1. HfSiO<sub>4</sub> glass, reaction Hf-O + HCl → Hf-Cl + H-O of one molecule with one Hf-O bond, at one 2.16 Å bond picked as typical, with the attacked Hf bonded to 7 O, and the leaving O to 1 Si and 2 Hf at angles of 91° and 137° to the bond: rev-vdW-DF2 on r2SCAN+rVV10 geometries (remark: not checked against measurements; a learned potential made the glass; the search is unsure in glasses with a metal) E(pre-reaction complex) − E(empty glass) − E(free molecule) 0.16 eV
2. antipolar orthorhombic (Pbca) HfO2 with Al on 12.5% of the cation sites and compensating vacancies on 3.12% of the O sites, with the dopants filling adjacent cation planes in turn, normal to the polar phase's a axis, stress-free, Hf28Al4O62 cell: HSE06 on r2SCAN+rVV10 geometries (remark: not checked against measurements) HOMO energy relative to the polar Pca2_1 phase, anion-aligned 0.09 eV, CBM relative to the polar Pca21 phase's CBM, anion-aligned -0.19 eV
3. the gas-phase dissociative electron attachment e⁻ + MoCl3(NEtMe) → MoCl3 + NEtMe⁻: B2GP-PLYP-D3(BJ)//ωB97X-D3(BJ) (remark: not checked against measurements) 0 K thermochemical limit for the reaction 2.56 eV
4. hydroxylated α-Al<sub>2</sub>O<sub>3</sub>(0001) surface with 15.3 bridging OH groups per nm², Al atom (in C3H7AlO; bonded to O, and to 3 O of the surface) of the adsorbed product of the step O-H* + O-AlMe(OiPr)* → (O)2Al(OiPr)* + CH4 (earlier: AlMe2(OiPr) monomer binds at O-H and loses Me as CH4), coverage 0.73 per nm²: HSE06 ΔSCF on r2SCAN+rVV10 geometries (remark: not checked against measurements; the product may have lower forms) Al 2p3/2 core-level shift relative to Al bonded to O and 2 C in gas-phase AlMe2(OiPr) -1.84 eV
5. monoclinic zirconia (P2<sub>1</sub>/c, no. 14), (H<sub>i</sub>–Al<sub>Zr</sub>) defect complex, charge 0, C1 symmetry, local vibrational mode: the highest of 2, mainly a stretch of O-H: DFT-r2SCAN wave number within the harmonic approximation 3644 cm-1, harmonic vibrational frequency (72-site supercell, single k-point) 3656 cm-1, harmonic wavenumber with deuterium substituted for the hydrogen atom of the defect 2649 cm-1, harmonic vibrational frequency with ¹⁸O substituted for ¹⁶O at an O site 0.97 Å from the defect H atom 3633 cm-1
6. (31-40) 180° domain wall in wurtzite SiC, an IDB* with a kink every 3½ cells, whose step moves those kinks, at -4% biaxial strain across the polar axis: r2SCAN+rVV10 (remark: not checked against measurements; small changes of the gap are unreliable) theoretical E<sub>gap</sub> (of a single domain, on the supercell's k-mesh) 2.15 eV, theoretical E<sub>gap</sub> (with the walls, on the supercell's k-mesh) 2.31 eV, valence-band edge shift with respect to the single domain -0.05 eV, conduction band edge relative to a single domain's 0.11 eV
7. AlN(0001) slab with three F adatoms per four first-layer Al atoms, surface Al atom (bonded to F and 3 N; 1.7 Å below the adsorbate-free surface's top heavy atom; one of 3 alike) beside reacted AlCl3 (split into AlCl2 (on Al and F) and Cl (on Al)), coverage 1.00 per nm²: r2SCAN+rVV10 (remark: the slab has an unscreened polarization field; other products may be lower) Al-F bond distance 1.65 Å, shortest Al–N bond 1.90 Å, longest Al–N bond length 1.93 Å
8. orthorhombic tungsten monoboride: TASK (remark: not checked against measurements) spin-summed Fermi surface area 42.1 Å⁻², ⟨v<sub>F</sub>⟩ 8.52 ×10⁵ m/s, density of states at the Fermi level 0.357 states/(eV atom)